Simulation summary

Calculations on tetragonal Ni$_{4}$MgMnSn$_{2}$ (space group P4/mmm, #123) with PBEsol (remark: doubtful: it includes the strain energy of another functional's geometry) yield a ΔH$_{mix}$ relative to Ni$_{2}$MnSn (Fm$\bar{3}$m) and Ni$_{2}$MgSn (Fm$\bar{3}$m) of 0.332 meV atom⁻¹.